DFT results

Formula; Case; Theory; Remark; Segregation energy from the ninth atomic layer to the top atomic layer, with that site's H gone to the gas as ½ H2 (negative if favourable) [eV]
H-covered Si(001)-2×1, strained by −3.0% in its plane; neutral Te atom on Si's site, surface cell area 2.22 nm²; rev-vdW-DF2//r²SCAN+rVV10; r2SCAN+rVV10 missed its lab check; -1.58